DFT results

According to r2SCAN, Nb6RuPd intermetallic (Pm-3) has a formation energy per atom of -0.2 eV atom⁻¹. According to r2SCAN, Ga27As25N2 (P1) has a formation energy per atom of -0.4 eV atom⁻¹. According to r2SCAN+rVV10, MnIn15Se16S8 (P1) has a formation energy per atom of -0.6 eV atom⁻¹. At the r2SCAN+rVV10 level, NaErS2 (I41/amd) shows a formation energy per atom of -2.1 eV atom⁻¹. According to r2SCAN+rVV10, the titanium telluride TiTe4 (P4/mcc) has a formation energy per atom of -0.5 eV atom⁻¹. According to r2SCAN, the molybdenum boride Mo5B6 (Cmmm) has a formation energy per atom of -0.5 eV atom⁻¹. At the HSE06 level, Mg16Cr7N24S (Pm) shows a formation energy per atom of -0.6 eV atom⁻¹. According to r2SCAN, Ir2Si3 (P63/mmc) has a formation energy per atom of -0.6 eV atom⁻¹. According to r2SCAN, Ag13Ga2 (P-1) has a formation energy per atom of 0.0 eV atom⁻¹. According to r2SCAN, InSbO2 (P63/mmc) has a formation energy per atom of -1.3 eV atom⁻¹. At the r2SCAN+rVV10 level, Sc6Pt5 intermetallic (Immm) shows a formation energy per atom of -1.2 eV atom⁻¹. At the r2SCAN level, Co14Cu intermetallic (P42/mnm) shows a formation energy per atom of 0.1 eV atom⁻¹. According to r2SCAN, LiMgIn (P3m1) has a formation energy per atom of -0.2 eV atom⁻¹. According to HSE06, Cu3Ni4SnV16O48 (C2) has a formation energy per atom of -2.1 eV atom⁻¹. According to r2SCAN, the radium manganese oxide Ra7Mn6O19 (C2/m) has a formation energy per atom of -2.6 eV atom⁻¹. According to r2SCAN+rVV10, Ca3AsP2 (P-62m) has a formation energy per atom of -1.3 eV atom⁻¹. At the r2SCAN+rVV10 level, Mg3ZnSe4 (Pmn21) shows a formation energy per atom of -1.3 eV atom⁻¹. According to r2SCAN+rVV10, the chromium tantalum sulfide CrTa2S6 (C2/m) has a formation energy per atom of -1.1 eV atom⁻¹. According to r2SCAN+rVV10, the sodium aluminum telluride NaAlTe2 (I4/mcm) has a formation energy per atom of -0.8 eV atom⁻¹. At the r2SCAN level, La6CoPb2 (Amm2) shows a formation energy per atom of -0.4 eV atom⁻¹. According to r2SCAN+rVV10, the potassium barium iodide KBa2I5 (P21/c) has a formation energy per atom of -2.0 eV atom⁻¹. At the r2SCAN level, Sr2ZnAl intermetallic (R3m) shows a formation energy per atom of -0.2 eV atom⁻¹. At the r2SCAN level, MgHf intermetallic (P4/nmm) shows a formation energy per atom of 0.0 eV atom⁻¹. At the r2SCAN level, NaCrO(AsO4) (C2/c) shows a formation energy per atom of -1.9 eV atom⁻¹.